{"formula": "rhombohedral sodium lutetium sulfide", "sg": "R-3m", "case": "Bi substituting for Lu, on 1 of 7 sublattice sites", "xc": "HSE06@PBE", "calculated maximum bandgap in the neighbourhood of the Fermi energy [eV]": 3.387, "calculated occupied-unoccupied gap [eV]": 3.387}